- La3 P4 Pd4 (space group Immm): r2SCAN stiffness matrix element C11 174 GPa, stiffness matrix element C12 70.2 GPa, stiffness matrix element C13 74.5 GPa, stiffness matrix element C22 203 GPa, stiffness matrix element C23 91.1 GPa, stiffness matrix element C33 203 GPa
- Co1 Er2 Si2 (space group C2/m): r2SCAN stiffness matrix element C46 2.1 GPa